Calculated properties

When tricarbonyl(trimethylenemethane)ruthenium adsorbed on a full inhibitor layer of 2,2,6,6-tetramethyl-3,5-heptanedione (enol) (bound by Hthd → C11H19O2* + ½ H2; 1.7 per nm²), less one molecule per cell, on bare TiN(100) (1.78 nm² cell, gas at 10 Pa) is calculated with transition-state theory on rev-vdW-DF2//r2SCAN+rVV10 (remark: not checked against measurements; its electronic state is in doubt; with estimated vibrations), the log10 of the equilibrium fractional coverage by the intact molecule, ignoring reactions (250 °C) is -6.0.

We ran transition-state theory on rev-vdW-DF2//r2SCAN+rVV10 on MoCl5 adsorbed on a full inhibitor layer of butylsilane (bound by SiH3(nBu) → SiC4H11* + ½ H2; 4.7 per nm²), less one molecule per cell, on clean tungsten (110) surface (1.48 nm² slab cell, gas phase at 10 Pa) (remark: not checked against measurements; the adsorbed precursor is ionized, so this holds only at about one per cell; the reference layer relaxed to a lower form; with estimated vibrations) and found that its log10 of the equilibrium fractional coverage by the intact molecule, ignoring reactions (400 °C) is -1.5.

We ran transition-state theory on r2SCAN+rVV10 on dimethylbis(methylcyclopentadienyl)hafnium adsorbed on a full inhibitor layer of butanethiol (bound by BuSH → C4H9S* + ½ H2; 5.7 per nm²), less one molecule per cell, on clean ruthenium (0001) surface (1.57 nm² slab cell, gas phase at 10 Pa) (remark: not checked against measurements; with estimated vibrations) and found that its log10 of the equilibrium fractional coverage by the intact molecule, ignoring reactions (250 °C) is -8.6.

We ran transition-state theory on optB88-vdW//r2SCAN+rVV10 on tricarbonyl(1,3-cyclohexadiene)ruthenium adsorbed on a full inhibitor layer of butanethiol (bound by BuSH → C4H9S* + ½ H2; 6.1 per nm²) on clean copper (111) surface (1.48 nm² slab cell, gas phase at 10 Pa) (remark: not checked against measurements; with estimated vibrations) and found that its log10 of the equilibrium fractional coverage by the intact molecule, ignoring reactions (250 °C) is -9.9.

When MoF6 adsorbed on a full inhibitor layer of ethanol (bound by EtOH → C2H5O* + ½ H2; 5.9 per nm²) on clean molybdenum (110) surface (1.54 nm² slab cell, gas phase at 10 Pa) is calculated with transition-state theory on rev-vdW-DF2//r2SCAN+rVV10 (remark: not checked against measurements; the adsorbed precursor is ionized, so this holds only at about one per cell; with estimated vibrations), the log10 of the equilibrium fractional coverage by the intact molecule, ignoring reactions (400 °C) is 0.0.

We ran transition-state theory on rev-vdW-DF2//r2SCAN+rVV10 on methoxo(methyl)bis(methylcyclopentadienyl)hafnium adsorbed on chlorinated monoclinic HfO<sub>2</sub>(-111) surface with 2.3 terminal and 6.9 bridging Cl atoms per nm² (1.31 nm² slab cell, gas phase at 10 Pa) (remark: not checked against measurements; includes the strain of a crowded layer) and found that its log10 of the equilibrium fractional coverage by the intact molecule, ignoring reactions (250 °C) is -9.2.

We ran transition-state theory on optB88-vdW//r2SCAN+rVV10 on bis(ethylcyclopentadienyl)ruthenium adsorbed on a full inhibitor layer of butylphosphonic acid (bound by BuPO3H2 + OH* → PC4H10O3* + H2O; 3.4 per nm²), less one molecule per cell, on OH-terminated a-MoO<sub>3</sub> (4.1 OH/nm²) as a model for molybdenum native oxide (1.46 nm² slab cell, gas phase at 10 Pa) (remark: not checked against measurements; may be too low, as electrons probably enter the slab's coarsely sampled conduction band; one patch of a glass that a learned potential made; the reference layer relaxed to a lower form; with estimated vibrations) and found that its log10 of the equilibrium fractional coverage by the intact molecule, ignoring reactions (250 °C) is -1.9.

When bis(ethylcyclopentadienyl)ruthenium adsorbed on a full inhibitor layer of butanethiol (bound by BuSH → C4H9S* + H*; 0.7 per nm²) on amorphous SiO<sub>2</sub> dried to 1.4 free OH per nm², with strained Si atoms exposed (1.45 nm² slab cell, gas phase at 10 Pa) is calculated with transition-state theory on HSE06-D3(BJ)//r2SCAN+rVV10 (remark: not checked against measurements; one patch of a glass that a learned potential made; the slab has a lower form; with estimated vibrations), the log10 of the equilibrium fractional coverage by the intact molecule, ignoring reactions (250 °C) is -5.6.

When H2 adsorbed on a full inhibitor layer of pyridine (bound by pyridine → C5H4N* + ½ H2; 4.2 per nm²) on clean platinum (111) surface (1.67 nm² slab cell, gas phase at 10 Pa) is calculated with transition-state theory on optB88-vdW//r2SCAN+rVV10 (remark: r2SCAN+rVV10 missed its lab check on layers' densities and losses), the log10 of the equilibrium fractional coverage by the intact molecule, ignoring reactions (250 °C) is -7.6.

We ran transition-state theory on optB88-vdW//r2SCAN+rVV10 on bis(ethylcyclopentadienyl)ruthenium adsorbed on a full inhibitor layer of (dimethylamino)trimethylsilane (bound by SiMe3(NMe2) + H* → SiC3H9* + C2H7N; 2.3 per nm²), less one molecule per cell, on hydroxylated rutile SnO<sub>2</sub>(110) (4.7 terminal and 4.7 bridging OH per nm²) (1.29 nm² slab cell, gas phase at 10 Pa) (remark: not checked against measurements; sensitive to the slab's thickness; with estimated vibrations) and found that its log10 of the equilibrium fractional coverage by the intact molecule, ignoring reactions (250 °C) is -2.5.

We ran transition-state theory on rev-vdW-DF2//r2SCAN+rVV10 on MoF6 adsorbed on NiSi(010) (bare, space group Pnma, shortest axis b) (1.13 nm² slab cell, gas phase at 10 Pa) (remark: not checked against measurements; a lower, reacted state exists; the adsorbed molecule has a nearly broken bond; the slab has a lower form) and found that its log10 of the equilibrium fractional coverage by the intact molecule, ignoring reactions (250 °C) is 0.0.

We ran transition-state theory on HSE06-D3(BJ)//r2SCAN+rVV10 on bis(ethylcyclopentadienyl)ruthenium adsorbed on a full inhibitor layer of (3-aminopropyl)triethoxysilane (bound by APTES → SiC9H22NO3* + H*; 1.7 per nm²) on amorphous Si3N4 with 4.3 NH2 and 4.3 NH per nm² (1.16 nm² cell, gas at 10 Pa) (remark: not checked against measurements; one patch of a glass that a learned potential made; the reference layer relaxed to a lower form; the slab has a lower form; with estimated vibrations) and found that its log10 of the equilibrium fractional coverage by the intact molecule, ignoring reactions (250 °C) is -6.5.